1. C2SeU2 (P-3m1): r²SCAN+rVV10 theoretical density 10.83 g/cc, E_hull (compound itself excluded from the hull) 163 meV atom⁻¹, cohesion energy 6.67 eV atom⁻¹, electronic density of states at the Fermi level N(E_F) 0.19 per eV per atom
2. AuZn2Zr (Cmcm): r2SCAN ΔH_f -0.4 eV atom⁻¹
3. B3CoCr (Cmcm): r²SCAN, for its lowest face E_surf 2.12 J m⁻², work function Φ 5.09 eV
4. AgAlSnS4 (P4322): r2SCAN bulk modulus K 79 GPa
5. B4O7Sr (Pmn2_1): r2SCAN Wulff-averaged surface energy 1.10 J m⁻², Wulff shape elongation 1.21
6. Nd2Ni12P7 (P-6): r2SCAN (remark: −1.42 eV on another face) r²SCAN ΔE_ads(F) -2.33 eV
7. AuCu3-type Pt3Y: r2SCAN elastic shear modulus 76 GPa, Young's modulus E 201 GPa
8. Ag16Be8HfSi7Te32 (I-4): HSEsol ΔH_f -0.3 eV atom⁻¹
9. Co3Fe3Ga2 (Pmmm): r2SCAN net magnetic moment μ 1.5 μ_B/atom
10. 2H-Se2W, point defect P(Se): the study of a defect (r²SCAN+rVV10, against HSE06's band edges) defect formation enthalpy at mid-gap E_F under the growth conditions most favourable to the defect 0.55 eV
11. MgHg3S4 (I-42m): HSE06 volume 25 Å3/atom
12. CuGa2Gd (Cmcm): r2SCAN elastic shear modulus 53 GPa, Young's modulus E 133 GPa
13. N2NbTi (P4/mmm): r2SCAN elastic shear modulus 173 GPa, Young's modulus E 437 GPa
14. Ba2In2O6Sr (I4/mmm): r2SCAN theoretical minimum direct energy gap 2.11 eV
15. Zn2TeS (I-42d): r2SCAN theoretical density 5.09 g/cc, E_hull (compound itself excluded from the hull) 39 meV atom⁻¹, cohesion energy 2.78 eV atom⁻¹
16. CaPd2P2 (I4/mmm): r²SCAN+rVV10 theoretical density 6.35 g/cc, E_hull (compound itself excluded from the hull) -13 meV atom⁻¹, cohesion energy 4.57 eV atom⁻¹, electronic density of states at the Fermi level N(E_F) 0.35 per eV per atom
17. As32CaGa16Mg7Si8 (I-42m): r²SCANh theoretical bandgap 1.6 eV
18. InSe3 (P1), point defect Va(In)⁰: r2SCAN total magnetic moment change ΔM upon vacancy formation 1 μ_B
19. InOSc (R-3m): vdW-DF3-opt2 ΔH_f -2.2 eV atom⁻¹
20. ZnInPSe (R3m): r²SCAN+rVV10 theoretical density 4.99 g/cc, E_hull (compound itself excluded from the hull) 19 meV atom⁻¹, cohesion energy 3.21 eV atom⁻¹
21. FeAl24B7N32 (P1): r2SCAN (remark: the magnetic order is undecided) largest local moment 3.53 μ_B, volume magnetization μ_0M 0.09 T, min(E_non-FM) − E_FM 0.0 meV per magnetic atom
22. N4O8Zr7 (P1): r2SCAN volume 12 Å3/atom
23. Ag3PSe4 (Pmn2_1): the study of doping limits (r²SCAN, against HSE06's band edges) E_CBM − E_pin for n-type doping 0.715 eV, Fermi-level limit for hole doping, measured upward from the top of the valence band -0.04 eV
24. InK2NaP2 (Ibam): DD-r²SCANH with spin-orbit coupling theoretical bandgap 2.3 eV